Formula  Case  Method  Remark  Result
amorphous Ga-Zn oxide (Ga:Zn = 5:1)  Ga atom (neighbours O at 1.81, 1.82, 1.84 and 1.92 Å; nearest metal Ga at 2.95 Å; 2.69 Å from the defect) at an O vacancy holding two H (charge +1; as unbonded H and H on metal; the missing O was bonded to 3 Ga; nearest metals Ga at 1.7 Å, Ga at 2.1 Å, Ga at 2.5 Å, Ga at 3.0 Å and Ga at 3.4 Å)  r2SCAN  a learned potential made the glass; this form is never the stable one in HSE06  net s spin on the atom (in its PAW sphere) -0.002 electrons; net p spin on the atom (in its PAW sphere) -0.003 electrons; net d spin on the atom (in its PAW sphere) -0.001 electrons
amorphous InGaZnO4 of low density (4.75 g/cm³)  In atom (bonded to 4 O; 3.58 Å from the defect) at interstitial H (charge -1; as H on metal; nearest metals Zn at 1.7 Å, In at 1.9 Å, In at 3.4 Å, Zn at 3.5 Å and Ga at 3.5 Å)  LAK on r2SCAN geometries  such values missed their lab check, which had only other elements; a learned potential made the glass; usually not the lowest form at this charge; includes a lasting rearrangement of the glass  quadrupole coupling C_Q of ¹¹⁵In -296 MHz